Computed values

LDA run on SbS2 (space group C2/m, no. 12) finished: theoretical smallest direct gap = 1.083 eV